First-principles data

According to r2SCAN+rVV10, TlPa$_{2}$S$_{5}$ (#140) has a magnitude of m$_{s}$(Pa) with SOC of 0.38 Bohr magnetons and a total spin mag. moment incl. SO coupling of 0.98 μB per formula unit.
According to r²SCAN, Ni$_{2}$Pt$_{6}$Ge (#12) has a magnitude of m$_{s}$(Ni) with SOC of 0.92 Bohr magnetons, a magnitude of m$_{s}$(Pt) with SOC of 0.12 Bohr magnetons and a total spin mag. moment incl. SO coupling of 2.41 μB per formula unit.
At the r²SCAN level, Fe$_{3}$IrAl$_{4}$ (#47) shows a magnitude of m$_{s}$(Fe) with SOC of 2.21 Bohr magnetons and a total spin mag. moment incl. SO coupling of 1.75 μB per formula unit.
According to r²SCAN, Ni3Ir (Pm-3m) has a magnitude of m$_{s}$(Ni) with SOC of 0.90 Bohr magnetons, a magnitude of m$_{s}$(Ir) with SOC of 0.67 Bohr magnetons and a total spin mag. moment incl. SO coupling of 3.23 μB per formula unit.